Computed values

Formula, System, Theory, Remark, Charge state with the lowest formation energy at every Fermi level in the Si0.25Ge0.75 gap [e]
regular Si-Si bond with added NH near the interface of SiO2 on relaxed Si0.25Ge0.75(001), "0.7 Å deep in Si0.25Ge0.75, measured from interface 2", r²SCAN, one site in one model; shallow levels aren't counted; a lower structure may be missing, 0.00